compound, system, method, remark, "E_t − E_v (0/-1), 4H-SiC [eV]"
interstitial H near the interface of SiO2 on 4H-SiC(11-20), "6.8 Å into the 4H-SiC from interface 1, bonded to 1 C + 1 Si at charge +1, bonded to 4 Si at charge -1", r2SCAN, one site in one model; a metastable level in HSE06; its depth differs with its charge; the same calculation in HSE06 missed its lab check, 0.85